Q: What does HSE12s give for CuSn<sub>2</sub> (space group #225) (cell parameters taken from IrSn<sub>2</sub>)?
A: The shear modulus (Hill average) is 13.54 GPa, the Young's modulus (Hill average) is 38.63 GPa, the elastic constant C11 is 133.6 GPa, the elastic constant C12 is 65.31 GPa, the elastic constant C44 is 6.45 GPa and the Poisson's ratio (Hill average) is 0.427.

Q: What does PET-OMat-S (machine-learned potential) give for PdNi<sub>2</sub>CoIn<sub>2</sub> (space group #65)?
A: The shear modulus (Hill average) is 34.36 GPa, the Young's modulus (Hill average) is 92.75 GPa, the Poisson's ratio (Hill average) is 0.349, the longitudinal speed of sound in a polycrystal is 4.276 km/s, the transverse speed of sound in a polycrystal is 2.057 km/s and the elastic Debye temperature is 265.4 K.